Calculated properties

## HfZr2NbO8 (Pmm2), -0.8% uniaxial strain along [001]
DFT (PBE) results
maximum first-shell bond length around hafnium: 2.072 Å
⟨ε<sub>⊥</sub>⟩: 0.083 %